DFT results

MnBr2 (manganese bromide) [#12], biaxially strained by +0.8% in the (001) plane by r²SCAN+rVV10 (remark: doubtful) -> orientationally averaged effective hole mass (harmonic average) 1.366 mₑ
Na2CsS3 (sodium cesium sulfide) [#38] by PW91 (remark: doubtful) -> orientationally averaged effective hole mass (harmonic average) 1.475 mₑ